Computed values

Task: estimate the MACE-MPA-0 (machine-learned potential) result for Lu4SiGe3O14 (R-3m, No. 166).
Answer: lowest zone-center optical phonon frequency (negative if imaginary) -47.09 cm-1